Computed values

1. ordered K0.5Na0.5ReO4 (C2/m): r²SCAN mean electron mass 5.70 m_e
2. Co1 Ni3 (Pmm2): r²SCAN log moment slope with log volume 0.51, hydrostatic bulk modulus 223 GPa
3. Ag2 F6 Pd1 (P-31m): r²SCAN electron mass (in the ab plane) 2.1 m_e, electron mass (along c) 1.2 m_e
4. Al1 Cd2 Na1 O4 (I-42m): r²SCAN energy above hull 65 meV/atom, cohesive energy 4.24 eV/atom, density 5.00 g/cm³